DFT results

Mo1 S4 Ta1, 2D slab by PBE => work function 5.97 eV
As1 Fe2 I1, 2D slab by rSCAN (remark: doubtful) => work function 5.46 eV
TaSnSe4, sheet by r2SCAN => work function 5.30 eV
S1 Se1 Ti1, 2D slab by r2SCAN => work function 5.61 eV
VHf2S6, sheet by revPBE => work function 5.91 eV
WHfS3Se, sheet by PBE (remark: doubtful) => work function 5.99 eV
S1 Sn1 Te1, 2D slab by PBEsol (remark: doubtful) => work function 4.87 eV
HfTaSn2S8, sheet, -1.5% biaxial strain in its plane by LDA => work function 5.91 eV
Mo1 Se4 Zr1, 2D slab by PBEsol => work function 5.65 eV
Au1 F2, 2D slab by r2SCAN => work function 6.29 eV
C, 2D slab, +1% biaxial strain in its plane by r2SCAN => work function 4.35 eV
Hf3 S2 Se1 Te3, 2D slab by PW91 => work function 4.86 eV
LuNbS6, sheet, +3% uniaxial strain in its plane, at right angles to a shortest lattice vector by PBEsol => work function 5.85 eV
Fe1 Se1, 2D slab by PBEsol (remark: doubtful) => work function 4.41 eV
ordered MoS0.25Se0.25Te1.5, 2D slab, -3% biaxial strain in its plane by PBEsol (remark: doubtful) => work function 4.62 eV
GeBiSbS4, sheet, +1% uniaxial strain in its plane, at right angles to a shortest lattice vector by rev-vdW-DF2 (remark: doubtful) => work function 6.27 eV
ReSSe, sheet by SCAN (remark: doubtful) => work function 4.20 eV
Hf1 Nb1 S4, 2D slab, +2.4% uniaxial strain along a shortest lattice vector by PBEsol => work function 5.46 eV
S2 W1, 2D slab by r2SCAN => work function 5.89 eV
Ge1 Pb3 S1 Se7, 2D slab by PBE (remark: doubtful) => work function 5.79 eV
MoSe2, sheet by PBEsol => work function 5.03 eV
Pt1 S1 Te3 Ti1, 2D slab, +1.5% biaxial strain in its plane by PBEsol (remark: doubtful) => work function 4.44 eV
S6 Sn2 V1, 2D slab by revPBE => work function 5.93 eV
S4 Ta1 W1, 2D slab by LDA => work function 6.16 eV